Computed values

According to r²SCAN+rVV10 on rev-vdW-DF2 geometries, an ordered monolayer of the carboxylic acid C12H24O2 (R-COOH → RCOO* + ½ H2, R = undecyl) on clean Ni(111) (coverage 5.5 molecules nm⁻², 2 per surface cell) (remark: not checked against measurements; uncertain by about 0.2 μB) has a spin moment of the ferromagnetic slab after coating minus that before of 0.0 μB per molecule.